compound	case	method	length of the new C-As bond in the product [Å]	length of the new Cl-Ga bond in the product [Å]
bare GaAs(111)A-(2×2)	reaction CCl4(g) → CCl3* + Cl* (dissociative adsorption; CCl3 goes to the As atom and Cl to the Ga atom) at two bonded surface atoms (bare Ga and bare As), 1.66 nm² cell	r2SCAN+rVV10	2.13	2.21